Simulation summary

At the HSE06 level, Y₄Hf₃Ge₃O₁₈ (Cm) (remark: doubtful: it includes the strain energy of another functional's geometry) shows an enthalpy of formation of -3.00 eV per atom.